Computed values

At the HSE06 hybrid DFT level, polar orthorhombic (Pca21) ZrO₂ with Ba on 6.25% of the cation sites and W on 6.25% of the cation sites (0 GPa, Zr₂₈Ba₂W₂O₆₄ quasirandom supercell, single configuration, single domain, 1-axis on the long axis, 3-axis on the polarization vector as defined from cubic fluorite) (remark: not checked against measurements; the polar phase is strongly distorted) shows a stress-form piezoelectric constant (e31) of -4.60 C/m², a stress-form piezoelectric constant (e32) of -1.77 C/m², a stress-form piezoelectric constant (e15) of -0.48 C/m² and a stress-form piezoelectric constant (e24) of 1.33 C/m². According to r²SCAN-D4//ωB97X-D3(BJ), the dipolar dissociation (DD) channel e⁻ + CF₃CHFCHF₂ → F⁻ + [CF₃CHFCHF]⁺ + e⁻ (gas phase) (parent molecule: 1,1,1,2,3,3-hexafluoropropane) (remark: not checked against measurements) has a 0 K thermochemical threshold energy of 10.54 eV. According to ωB97M-V//ωB97X-D3(BJ), the gas-phase dissociative ionization e⁻ + SeH(OMe) → SeH⁺ + OCH3 + 2 e⁻ (remark: not checked against measurements) has a 0 K thermochemical threshold energy of 11.84 eV. At the rev-vdW-DF2 level, the reaction MoH2Cp2* → MoH2(Cp)* + (Cp)* on Mo(110) precovered with 1.1 (Cp) per nm² (slab area 1.75 × 10⁻¹⁴ cm² per cell) (remark: this method missed its lab check on clean surfaces' barriers; the barrier may be far too high, as the path may not begin at the reactant's lowest pose; the clean surface was searched harder than the layer; the clean surface's value is doubtful) shows a ΔΔE_TS (covered − clean, each vs. gas phase) of 0.48 eV. According to transition-state theory on r²SCAN+rVV10, the reaction GaCl3 → GaCl2* + Cl* on a-Al₂O₃ (7.2 OH/nm²) (cell footprint 1.11 nm², gas pressure set to 10 Pa) (remark: this method missed its lab check on sticking probabilities; a higher saddle may lie on the way; includes a surface proton's move; one patch of a glass that a learned potential made; other bonds change too; the product can fall back, so it assumes a further step that takes 1 s; the slab has a lower form) has a log10 of the net rate per site in s⁻¹ at 150 °C, ignoring competing reactions of -4.6, a log10 of the net rate per site in s⁻¹ at 250 °C, ignoring competing reactions of -3.8, a log10 of the net rate per site in s⁻¹ at 350 °C, ignoring competing reactions of -3.3 and a log10 of the net rate per site in s⁻¹ at 450 °C, ignoring competing reactions of -2.9. At the ωB97M-V//ωB97X-D3(BJ) level, the gas-phase dissociation InCl2(NEt2) → InCl(NEt2) + Cl (remark: not checked against measurements) shows a D_0 of 3.72 eV. According to r2SCAN meta-GGA, one H atom captured in an O vacancy in a-InGaZnO_x (In:Ga:Zn = 1:3:6) (charge state -1, H bonded to two Zn atoms (1.61 and 1.87 Å), closest O 2.69 Å away from H) (remark: a learned potential made the glass; this method's wavenumbers just missed their lab check) has a largest harmonic wavenumber of the hydrogen vibrations of 1598 1/cm and a Bader charge of the hydrogen atom of -0.43 e. According to harmonic transition-state theory on RPBE//rev-vdW-DF2, the reaction Ni(iPr-amd)2* → Ni(CH3CH(CH3)NC(CH3)NC(CH3)CH3)(iPr-amd)* + H* on Al/Ni-terminated NiAl(110) precovered with 21.9 Ni per nm² (1.64 nm² cell, iPr-amd: N,N'-diisopropylacetamidinate) (remark: may include the slab's own magnetism; the barrier may be far too high, as the path may not begin at the reactant's lowest pose; the surface itself rearranges; may be too fast, as any rise to the separated fragments isn't counted) has a log10(k_f/s⁻¹) at 200 °C of -4.2, a log10(k_f/s⁻¹) at 300 °C of -1.4 and a log10(k_f/s⁻¹) at 400 °C of 0.6. At the HSE06 on r²SCAN geometries level, a Ga atom (neighbours O at 1.79, 1.84 and 1.85 Å; H at 1.63 Å; nearest metal In at 3.11 Å; 1.63 Å from the defect) at an O vacancy holding one H (charge +1; as H on metal; the missing O was bonded to 2 In and 1 Ga; nearest metals Ga at 2.0 Å, In at 2.4 Å, In at 2.7 Å, In at 3.1 Å and In at 3.3 Å) in a-In–Ga–Zn–O with cation ratio In:Ga:Zn = 10:1:1 (remark: such values missed their lab check; a learned potential made the glass; the sign means little, as η is near 1) shows a ⁷¹Ga QCC (C_Q) of 8.9 MHz and an EFG asymmetry parameter η of 0.94. At the rev-vdW-DF2 level, Ru(CO) adsorbed on the Ru(10-15) surface shows a shortest Ru-Ru bond length at the adsorbate/surface interface of 2.47 Å, a shortest adsorbate-to-substrate C–Ru bond distance of 2.24 Å, an adsorbate Ru–C bond length of 2.01 Å and an adsorbate C–O bond length of 1.19 Å. At the DD-PBE0 on r²SCAN geometries level, Na interstitial in a-SrTiO₃ (charge +1, Fermi level at the gap centre, ⟨lowest-energy site⟩ averaged over the simulation cells) (remark: not checked against measurements; a learned potential made the glass) shows a solution energy relative to a free Na atom of -2.80 eV. At the HSE06-D3(BJ)//r²SCAN+rVV10 level, the reaction aniline → NHPh* + H* (by N-H scission, opening one of the surface's Si-Si bonds) on Cl/Si(100)-(2×1) at one Cl per dimer atom (1.18 nm² of surface per supercell) (remark: not checked against measurements) shows an energy of the adsorbed products relative to the separated reactants, with surface annealing of 0.10 eV. According to r2SCAN meta-GGA, Ce-substituted wurtzite Zn₀.₆₇Mg₀.₃₃O (cation-site fraction 2.08%) with compensating cation vacancies (cation-site fraction 2.08%) (stress-free, Zn₃₀Mg₁₆CeO₄₈ SQS supercell, one configuration) (remark: not checked against measurements) has a square of the thickness-mode electromechanical coupling factor k_t of 12.5 %. At the harmonic transition-state theory on RPBE//rev-vdW-DF2 level, SiCH₃* → CH₃* + Si* on the (110) face of Mo₃Si terminated by Si shows a log10(k_f/s⁻¹) at 200 °C of 0.0, a log10(k_f/s⁻¹) at 300 °C of 2.2, a log10(k_f/s⁻¹) at 400 °C of 3.7 and a log10 k_b (s⁻¹ per site, unit coverages) at 300 °C of 4.1. At the LAK on r²SCAN geometries level, a Zn atom (bonded to 4 O; 2.84 Å from the defect) at interstitial H (charge -1; as H on metal; nearest metals Zn at 1.6 Å, Zn at 1.7 Å, Zn at 2.7 Å, Zn at 2.8 Å and In at 2.8 Å) in In-Zn-O in the amorphous phase (In:Zn at. ratio 1:5) (remark: such values missed their lab check; a learned potential made the glass; usually not the lowest form at this charge) shows a ⁶⁷Zn quadrupole coupling constant (C_Q) of -11.0 MHz. According to binary-encounter-Bethe (BEB) theory on Hartree-Fock orbitals with an ωB97M-V threshold, gaseous SnF3(NH2) (name: amidotrifluorotin) (remark: not checked against measurements) has a maximum total electron ionization cross section σ_max of 7.74 Å² and an electron energy at the ionization cross section maximum of 104 eV.